{"compound": "bare TiN(100) surface", "system": "reaction [C5H9O2]* + MoCl5 → Cl* + [C5H9O2]MoCl4* at a full inhibitor layer of pivalic acid (bound by tBuCOOH → C5H9O2* + ½ H2; 3.9 per nm²), lateral cell area 1.78 nm², under 10 Pa of gas", "method": "transition-state theory on rev-vdW-DF2//r²SCAN+rVV10", "remark": "not checked against measurements; each molecule is taken to wait as the bound ion; from a constrained structure, not a true saddle; the adsorbed precursor is ionized, so this holds only at about one per cell; the reference layer relaxed to a lower form; with estimated vibrations", "log10(k/s⁻¹) from the adsorbed state at 400 °C": -18.9}
{"compound": "a-Al2O3 (7.2 OH/nm²)", "system": "reaction Mo(CO)6 → Mo(CO)5* + CO at a full inhibitor layer of benzotriazole (bound by benzotriazole + OH* → C6H4N3* + H2O; 3.6 per nm²), less one molecule per cell,, lateral cell area 1.11 nm², under 10 Pa of gas", "method": "transition-state theory on rev-vdW-DF2//r²SCAN+rVV10", "remark": "not checked against measurements; one patch of a glass that a learned potential made; the slab has a lower form; with estimated vibrations", "log10(k/s⁻¹) from the adsorbed state at 250 °C": -2.5}